r2SCAN ΔSCF on HSE06 geometries run on HfO2/SiO2 on strained Si0.5Ge0.5(001) lattice-matched in plane to Si, added O atom (bonded to 1 H at 0.96 Å and 1 Si at 1.64 Å with an angle of 118°; 0.3 Å into the amorphous SiO2 from the Si0.5Ge0.5/SiO2 interface at the channel's upper face) at a Si dangling bond (backed by one Ge, one O and one Si) with added OH (charge 0; 0.2 Å into the amorphous SiO2 from the Si0.5Ge0.5/SiO2 interface at the channel's upper face) in a stack (remark: atoms' shifts narrowly missed their lab check; one small model of the interface; the alloy is an ordered stand-in) finished: O 1s core-level shift relative to the mean binding energy inside the defect-free amorphous SiO2 on the channel's upper face = -0.51 eV
HSE06 ΔSCF on r2SCAN geometries run on amorphous oxide with a metal composition of In:Ga:Zn = 1:1:2, O atom (neighbours Zn at 2.00 Å (which has 4 O), Zn at 2.02 Å (4 O), Zn at 2.03 Å (4 O), In at 2.17 Å (6 O); 3.62 Å from the defect) at an O vacancy with one H 3.4 Å away (charge -1; as H on metal; the missing O was bonded to 1 Ga and 3 Zn; the metals nearest to the vacant site are Zn at 1.5 Å, Ga at 1.6 Å, Zn at 2.8 Å, Zn at 3.3 Å and Zn at 3.4 Å) (remark: not checked against measurements; a learned potential made the glass; metals trap two of the electrons, and in HSE06 such forms are almost never as stable as charge +1; without the cell's charged background, about 0.2 eV higher per unit of positive charge) finished: O 1s core-level binding energy shift relative to the O average in the defect-free film = -0.45 eV
r2SCAN ΔSCF run on hexagonal La2O3 (P-3m1), Ge on La's site, charge -3, atom: O with 3 La at 2.28 to 2.33 Å, 2.5 Å from the defect (remark: such values missed their lab check) finished: O 1s XPS chemical shift vs. the equivalent site in the defect-free crystal = -0.77 eV, O 1s core-level shift with respect to the site-averaged pristine bulk value = -0.64 eV, initial-state contribution to the O 1s core-level shift relative to the same site in the perfect crystal = -0.68 eV, ΔE_B(O 1s) due to final-state effects (vs. the same site in the pristine host) = -0.09 eV
HSE06 ΔSCF on r2SCAN geometries run on amorphous InZnO_x (In/Zn = 5/1), O atom (neighbours In at 2.13 Å (which has 6 O), In at 2.24 Å (5 O), In at 2.25 Å (5 O), In at 2.31 Å (5 O); 2.89 Å from the defect) at an O vacancy holding two H (charge 0; as two H on metals; the missing O was bonded to 3 In; nearest metals In at 2.0 Å, In at 2.1 Å, In at 2.2 Å, In at 3.3 Å and Zn at 3.3 Å) (remark: not checked against measurements; a learned potential made the glass) finished: O 1s core-level binding energy shift relative to the O average in the defect-free film = 0.16 eV
r2SCAN ΔSCF on r2SCAN+rVV10 geometries run on hydroxyl-terminated beta-Ga2O3 (010) surface carrying 5.8 OH/nm² at terminal sites and 5.8 OH/nm² at bridging sites, O atom (bonded to H and C, and to Ga of the surface; donating 2 H bonds to O) of intact adsorbed MeOH, coverage 0.73 per nm² (remark: not checked against measurements) finished: O 1s core-electron binding energy shift (ΔCEBE) relative to O bonded to H and C in an isolated methanol molecule = -0.41 eV, initial-state part of the O 1s shift (relative to O bonded to H and C in gaseous MeOH) = 1.54 eV, final-state (screening) part of the O 1s shift (relative to O bonded to H and C in gaseous MeOH) = -1.95 eV
LAK ΔSCF on r2SCAN geometries run on amorphous InZnO_x (In/Zn = 1/2), O atom (neighbours Zn at 1.94 Å (which has 4 O), Zn at 1.96 Å (3 O), In at 2.26 Å (5 O), In at 2.32 Å (6 O); 2.61 Å from the defect) at an O vacancy holding one H (charge +1; as H on metal; the missing O was bonded to 4 Zn; nearest metals Zn at 1.9 Å, Zn at 1.9 Å, Zn at 2.0 Å, Zn at 2.5 Å and Zn at 3.5 Å) (remark: not checked against measurements; a learned potential made the glass; without the cell's charged background, about 0.2 eV higher per unit of positive charge) finished: O 1s core-level binding energy shift relative to the O average in the defect-free film = 0.18 eV
PBEsol ΔSCF on HSE06 geometries run on SiO2/Si0.5Ge0.5(001) stack with the Si0.5Ge0.5 coherently strained to silicon, O atom (bonded to 2 Si at 1.63 to 1.64 Å with an angle of 134°; 4.0 Å from the defect's centre; 2.6 Å into the amorphous SiO2 from the interface) at an O vacancy (charge 0; 5.6 Å into the amorphous SiO2 from the interface) in a stack (remark: atoms' shifts narrowly missed their lab check; one small model of the interface; the alloy is an ordered stand-in) finished: O 1s chemical shift relative to the same atom in the absence of the defect = 0.04 eV, O 1s ΔBE, initial-state part (with defect minus without, same atom) = 0.08 eV, final-state (screening) contribution to the O 1s binding energy shift relative to the same atom in the defect-free structure = -0.04 eV
PBEsol ΔSCF on HSE06 geometries run on amorphous InGaZnO4 capped with amorphous HfO2, O atom (bonded to 4 Hf at 2.20 to 2.46 Å; 1.3 Å from the defect's centre; 3.0 Å into the amorphous HfO2 from the interface) at an O vacancy (charge +2; 3.7 Å into the amorphous HfO2 from the interface) in a stack (remark: atoms' shifts narrowly missed their lab check; one small model of the interface; includes a wider rearrangement of the stack) finished: O 1s chemical shift from the average binding energy in the bulk-like region of the amorphous HfO2 in the absence of the defect = 0.91 eV, ΔE_init(O 1s) relative to the mean binding energy inside defect-free a-HfO2 = 1.05 eV, core-hole relaxation contribution to the O 1s chemical shift vs. the defect-free a-HfO2 interior average = -0.14 eV
LAK ΔSCF on r2SCAN geometries run on amorphous Ga-Zn oxide (Ga:Zn = 1:1), O atom (of those within 4 Å) whose 1s level changes most at an O vacancy (charge 0) (remark: not checked against measurements; a learned potential made the glass; some sites include a lasting rearrangement of the glass) finished: mean shift in O 1s core-electron binding energy (ΔCEBE) across 32 sites, measured from the oxygen average in the defect-free film = -0.10 eV, lowest O 1s core-level shift among 32 sites, relative to the mean O 1s binding energy of the defect-free film = -1.14 eV, O 1s core-level binding energy shift relative to the O average in the defect-free film (maximum over 32 sites) = 0.72 eV, 1-standard-deviation spread of the O 1s XPS chemical shift over 32 sites = 0.45 eV, ΔE_B(O 1s) averaged over the 10 sites with a first coordination shell of 2 Ga and 1 Zn, measured from the mean O value in the film without defects = 0.00 eV, ΔE_B(O 1s) averaged over the 6 sites with a first coordination shell of 2 Ga and 2 Zn, measured from the mean O value in the film without defects = 0.21 eV
LAK ΔSCF on r2SCAN geometries run on TaN(001)/amorphous SiO2/TaN(001) with an excess of 4.0 O atoms nm⁻², added O atom (bonded to 4 Ta at 2.04 to 2.10 Å; 3.3 Å into the electrode from the electrode's outer plane) at interstitial O (3.3 Å into the electrode from the electrode's outer plane) in a stack (remark: atoms' shifts narrowly missed their lab check; one small model of the interface; includes a wider rearrangement of the stack; the shift's zero is unsure by a few tenths of an eV; includes this model's interface dipole) finished: O 1s core-level shift relative to the mean binding energy 3 to 5.5 Å from the metal in defect-free amorphous SiO2 = -1.53 eV
r2SCAN ΔSCF run on amorphous InZnO_x (In/Zn = 2/1), O atom (of a hydroxyl; neighbours In at 2.19 Å (which has 6 O), In at 2.22 Å (6 O), In at 2.25 Å (6 O); H at 1.012 Å; 1.01 Å from the defect) at interstitial H (charge +1; as a hydroxyl; nearest metals In at 2.6 Å, In at 2.7 Å, In at 2.8 Å, In at 2.9 Å and In at 3.0 Å) (remark: a learned potential made the glass; without the cell's charged background, about 0.2 eV higher per unit of positive charge) finished: O 1s core-level binding energy shift relative to the O average in the defect-free film = 1.22 eV
LAK ΔSCF on r2SCAN geometries run on amorphous InGaO_x (In/Ga = 2/1), O atom (neighbours In at 2.11 Å (which has 6 O), In at 2.13 Å (5 O), In at 2.23 Å (5 O), In at 2.25 Å (6 O)), defect-free, quenched sample 5 (remark: not checked against measurements; a learned potential made the glass) finished: O 1s core-level binding energy shift relative to the O average in the defect-free film = -0.02 eV
r2SCAN ΔSCF on r2SCAN+rVV10 geometries run on (2×2)-O/Ru(0001) (0.25 ML, hcp hollow), O atom (in C12H9Co2O6; bonded to C, and to Ru of the surface; O-C 1.24 Å, O-surface Ru 2.19 Å; one of 2 alike) of reacted dicobalt hexacarbonyl tert-butylacetylene (split into C12H9Co2O6 (on O and Ru) and H (on Ru)), coverage 0.57 per nm² (remark: not checked against measurements; other products may be lower) finished: ΔE_B(O 1s) + Φ(adsorbate-free surface), relative to gaseous Co2(CO)6(HC≡CtBu), O bonded to C = -3.45 eV, initial-state part of the O 1s shift (relative to O bonded to C in gaseous CCTBA, after adding the adsorbate-free surface's work function) = -0.50 eV, final-state (screening) part of the O 1s shift (relative to O bonded to C in gaseous CCTBA, after adding the adsorbate-free surface's work function) = -2.95 eV
PBEsol ΔSCF on HSE06 geometries run on amorphous In3GaZn2O8 capped with amorphous Al2O3, O atom (bonded to 1 Ga at 1.84 Å and 2 In at 2.15 to 2.18 Å; 5.1 Å from the defect's centre; 1.3 Å into the amorphous In3GaZn2O8 from the interface) at an O vacancy (charge 0; 1.1 Å into the amorphous In3GaZn2O8 from the interface) in a stack (remark: atoms' shifts narrowly missed their lab check; one small model of the interface; includes a wider rearrangement of the stack; atoms move off their sites) finished: O 1s chemical shift relative to the same atom in the absence of the defect = -0.02 eV, O 1s ΔBE, initial-state part (with defect minus without, same atom) = -0.07 eV, final-state (screening) contribution to the O 1s binding energy shift relative to the same atom in the defect-free structure = 0.05 eV
HSE06 ΔSCF on r2SCAN geometries run on amorphous In-Ga oxide (In:Ga = 1:5), O atom (neighbours Ga at 1.85 Å (which has 4 O), Ga at 1.91 Å (5 O), Ga at 2.10 Å (5 O); 2.45 Å from the defect) at interstitial H (charge -1; as H on metal; nearest metals Ga at 1.5 Å, Ga at 2.6 Å, Ga at 2.7 Å, In at 2.8 Å and Ga at 3.1 Å) (remark: not checked against measurements; a learned potential made the glass; usually not the lowest form at this charge; includes a lasting rearrangement of the glass; without the cell's charged background, about 0.2 eV higher per unit of positive charge) finished: O 1s core-level binding energy shift relative to the O average in the defect-free film = -0.68 eV
RPBE ΔSCF on r2SCAN+rVV10 geometries run on bare RuAl(110) surface, O atom (bonded to H and C, and to Ru of the surface) of intact adsorbed phenol, coverage 1.00 per nm² (remark: not checked against measurements) finished: core-level O 1s binding-energy shift (relative to O bonded to H and C in gaseous phenol, after adding the adsorbate-free surface's work function) = -1.27 eV
r2SCAN ΔSCF run on amorphous InGaO_x (In/Ga = 1/1), O atom (neighbours Ga at 1.89 Å (which has 4 O), In at 2.09 Å (5 O), In at 2.22 Å (5 O), In at 2.30 Å (5 O); 2.52 Å from the defect) at an O vacancy holding one H (charge -1; as H on metal; the missing O was bonded to 1 In and 2 Ga; nearest metals Ga at 1.6 Å, Ga at 1.6 Å, In at 2.3 Å, In at 3.4 Å and Ga at 3.6 Å) (remark: not checked against measurements; a learned potential made the glass; metals trap two of the electrons, and in HSE06 such forms are almost never as stable as charge +1; without the cell's charged background, about 0.2 eV higher per unit of positive charge) finished: O 1s core-level binding energy shift relative to the O average in the defect-free film = 0.20 eV
r2SCAN ΔSCF run on amorphous In-Zn oxide (In:Zn = 1:1), O atom (neighbours Zn at 1.96 Å (which has 4 O), In at 2.11 Å (5 O), In at 2.17 Å (4 O), In at 2.37 Å (6 O); 2.52 Å from the defect) at an O vacancy (charge +2; the missing O was bonded to 4 In; nearest metals In at 2.2 Å, In at 2.3 Å, In at 2.4 Å, In at 2.8 Å and Zn at 3.2 Å) (remark: not checked against measurements; a learned potential made the glass; without the cell's charged background, about 0.2 eV higher per unit of positive charge) finished: O 1s core-level binding energy shift relative to the O average in the defect-free film = 0.94 eV
HSE06 ΔSCF on r2SCAN geometries run on amorphous oxide with a metal composition of In:Ga:Zn = 3:2:1, O atom (neighbours Ga at 1.83 Å (which has 4 O), Zn at 2.00 Å (5 O), In at 2.38 Å (6 O), In at 2.38 Å (5 O); 2.33 Å from the defect) at an O vacancy (charge +2; the missing O was bonded to 1 In, 1 Ga and 2 Zn; nearest metals Ga at 2.3 Å, Zn at 2.3 Å, Zn at 2.5 Å, In at 2.6 Å and Zn at 3.1 Å) (remark: not checked against measurements; a learned potential made the glass; without the cell's charged background, about 0.2 eV higher per unit of positive charge) finished: O 1s core-level binding energy shift relative to the O average in the defect-free film = 0.45 eV
PBEsol ΔSCF on r2SCAN geometries run on metal–insulator–metal stack of o-Hf0.5Zr0.5O2 and two W(001) contacts, enriched in oxygen by 6.0 atoms per nm², O atom (bonded to 2 Zr at 2.06 to 2.49 Å and 2 Hf at 2.16 to 2.23 Å; 2.3 Å from the defect's centre; 4.3 Å into the orthorhombic Hf0.5Zr0.5O2 from the electrode's outer plane that the polarization points towards) at an O vacancy (2.1 Å into the orthorhombic Hf0.5Zr0.5O2 from the electrode's outer plane that the polarization points towards) in a stack (remark: atoms' shifts narrowly missed their lab check; one small model of the interface; the stack has a lower, rebuilt form) finished: O 1s chemical shift relative to the same atom in the absence of the defect = 0.48 eV, O 1s ΔBE, initial-state part (with defect minus without, same atom) = 0.60 eV, final-state (screening) contribution to the O 1s binding energy shift relative to the same atom in the defect-free structure = -0.12 eV
PBEsol ΔSCF on HSE06 geometries run on nitrided SiO2 layer on (001)-oriented Si, O atom (bonded to 2 Si at 1.62 Å with an angle of 131°; 3.5 Å from the defect's centre; 2.0 Å into the amorphous SiO2 from the interface) at a Si dangling bond (backed by three Si) with added Cl (charge 0; 0.4 Å into the Si from the interface) in a stack (remark: atoms' shifts narrowly missed their lab check; one small model of the interface) finished: O 1s chemical shift relative to the same atom in the absence of the defect = -0.12 eV, O 1s ΔBE, initial-state part (with defect minus without, same atom) = -0.12 eV, final-state (screening) contribution to the O 1s binding energy shift relative to the same atom in the defect-free structure = 0.00 eV
HSE06 ΔSCF on r2SCAN geometries run on amorphous oxide with a metal composition of In:Ga:Zn = 2:1:2, O atom (neighbours Zn at 1.86 Å (which has 4 O), Zn at 1.92 Å (4 O), In at 1.99 Å (4 O); 2.61 Å from the defect) at interstitial H (charge -1; as H on metal; nearest metals Zn at 1.7 Å, Zn at 1.8 Å, In at 3.0 Å, Ga at 3.0 Å and In at 3.2 Å) (remark: not checked against measurements; a learned potential made the glass; usually not the lowest form at this charge; without the cell's charged background, about 0.2 eV higher per unit of positive charge) finished: O 1s core-level binding energy shift relative to the O average in the defect-free film = -0.12 eV
r2SCAN ΔSCF run on amorphous oxide with a metal composition of In:Ga:Zn = 1:2:1, O atom (of a hydroxyl; neighbours Ga at 1.93 Å (which has 5 O), Ga at 1.94 Å (4 O); H at 0.970 Å; 0.97 Å from the defect) at interstitial H (charge +1; as a hydroxyl; nearest metals Ga at 2.5 Å, Ga at 2.5 Å, Zn at 2.9 Å, In at 3.0 Å and In at 3.9 Å) (remark: a learned potential made the glass; without the cell's charged background, about 0.2 eV higher per unit of positive charge) finished: O 1s core-level binding energy shift relative to the O average in the defect-free film = 2.12 eV
PBEsol ΔSCF on HSE06 geometries run on amorphous InGaZnO4 capped with amorphous Al2O3, O atom (bonded to 3 Al at 1.77 to 1.95 Å; 2.9 Å from the defect's centre; 2.7 Å into the amorphous Al2O3 from the interface) at an O vacancy with added S (charge 0; 5.3 Å into the amorphous Al2O3 from the interface) in a stack (remark: atoms' shifts narrowly missed their lab check; one small model of the interface) finished: O 1s chemical shift from the average binding energy in the bulk-like region of the amorphous Al2O3 in the absence of the defect = -0.39 eV, ΔE_init(O 1s) relative to the mean binding energy inside defect-free a-Al2O3 = -0.25 eV, core-hole relaxation contribution to the O 1s chemical shift vs. the defect-free a-Al2O3 interior average = -0.14 eV
HSE06 ΔSCF run on Al2O3 on (0001) 4H-SiC, O atom (bonded to 4 Al at 1.81 to 2.13 Å; 2.3 Å from the defect's centre; 5.0 Å into the amorphous Al2O3 from the interface at the Si face (0001) of 4H-SiC) at an O vacancy (charge 0; 5.3 Å into the amorphous Al2O3 from the interface at the C face (000-1) of 4H-SiC) in a stack (remark: atoms' shifts narrowly missed their lab check; one small model of the interface; not converged with the cell's size) finished: O 1s chemical shift from the average binding energy in the bulk-like region of the amorphous Al2O3 in the absence of the defect = 0.25 eV
r2SCAN ΔSCF on HSE06 geometries run on a-SiO2/β-Ga2O3(001), O atom (bonded to 3 Ga at 1.82 to 1.95 Å; 5.1 Å into the β-Ga2O3 from the interface) in a stack (remark: atoms' shifts narrowly missed their lab check; one small model of the interface) finished: O 1s core-level shift (CLS) referenced to the mean binding energy within the β-phase Ga2O3 = -0.38 eV
PBEsol ΔSCF on HSE06 geometries run on Al2O3/GaN(0001) interface, O atom (bonded to 4 Ga at 1.97 to 2.14 Å; 0.2 Å from the defect's centre; 1.6 Å into the GaN from the interface at the Ga face (0001) of GaN) at an N vacancy (charge +3; 1.5 Å into the GaN from the interface at the Ga face (0001) of GaN) in a stack (remark: atoms' shifts narrowly missed their lab check; one small model of the interface; the glass has partly ordered; includes a wider rearrangement of the stack; atoms move off their sites) finished: O 1s chemical shift relative to the same atom in the absence of the defect = 1.12 eV, O 1s ΔBE, initial-state part (with defect minus without, same atom) = 2.12 eV, final-state (screening) contribution to the O 1s binding energy shift relative to the same atom in the defect-free structure = -1.00 eV
PBEsol ΔSCF on r2SCAN+rVV10 geometries run on trimethylsilylated α-cristobalite SiO2(101) (2.4 OSiMe3/nm², 2.4 OH/nm²), O atom (in a molecule with no bond to the surface; bonded to H and O; donating an H bond to O; one of 2 alike) of intact adsorbed H2O2, coverage 0.61 per nm² (remark: not checked against measurements; one of several forms of this termination; at best metastable, as a reacted form is lower; less sure, as electrons probably drifted into a level that the hole pulls down) finished: O 1s core-level shift (CLS) referenced to the O with H and O as bonded neighbors in isolated gas-phase H2O2 = -2.56 eV
HSE06 ΔSCF on r2SCAN geometries run on amorphous oxide with a metal composition of In:Ga:Zn = 2:3:1, O atom (of those within 4 Å) whose 1s level changes most at an O vacancy (charge +2) (remark: not checked against measurements; a learned potential made the glass; without the cell's charged background, about 0.2 eV higher per unit of positive charge; some sites include a lasting rearrangement of the glass) finished: mean shift in O 1s core-electron binding energy (ΔCEBE) across 36 sites, measured from the oxygen average in the defect-free film = 0.42 eV, lowest O 1s core-level shift among 36 sites, relative to the mean O 1s binding energy of the defect-free film = -0.73 eV, O 1s core-level binding energy shift relative to the O average in the defect-free film (maximum over 36 sites) = 1.40 eV, ΔE_B(O 1s) averaged over the 8 sites with a first coordination shell of 2 In and 1 Ga, measured from the mean O value in the film without defects = 0.04 eV, site-averaged O 1s CLS in 2 In + 1 Ga + 1 Zn coordination (5 sites, site BE minus mean O BE in the defect-free film) = 0.42 eV, ΔE_B(O 1s) averaged over the 7 sites with a first coordination shell of 1 In and 2 Ga, measured from the mean O value in the film without defects = 0.73 eV
PBEsol ΔSCF on r2SCAN geometries run on monoclinic HfO2, pair made of an interstitial hydrogen atom and a substitutional strontium impurity at the hafnium site, charge -1, atom: O with 1 H at 0.97 Å, 2 Hf at 2.10 to 2.20 Å, 1 Sr at 2.35 Å and 1 O at 2.54 Å, 1.0 Å from the defect (remark: such values missed their lab check) finished: O 1s XPS chemical shift vs. the equivalent site in the defect-free crystal = 1.54 eV, O 1s core-level shift with respect to the site-averaged pristine bulk value = 1.30 eV
r2SCAN ΔSCF on HSE06 geometries run on SiO2/Si0.75Ge0.25(001) stack with the Si0.75Ge0.25 coherently strained to silicon, O atom (bonded to 2 Si at 1.60 to 1.64 Å with an angle of 150°; 3.0 Å from the defect's centre; 4.2 Å into the amorphous SiO2 from the interface) at interstitial H (charge -1; 4.5 Å into the amorphous SiO2 from the interface) in a stack (remark: atoms' shifts narrowly missed their lab check; one small model of the interface; the alloy is an ordered stand-in) finished: O 1s chemical shift relative to the same atom in the absence of the defect = -0.86 eV
r2SCAN ΔSCF run on rhombohedral LaAlO3 (R-3c), Si on Al's site next to a vacancy of Al, charge -2, atom: O with 1 Si at 1.71 Å and 4 La at 2.46 to 2.72 Å, 1.7 Å from the defect (remark: such values missed their lab check) finished: ΔBE(O 1s) vs. defect-free bulk = -0.42 eV, initial-state contribution to the O 1s core-level shift relative to the perfect crystal = -0.39 eV, final-state relaxation contribution to the O 1s BE shift from the perfect-lattice value = -0.03 eV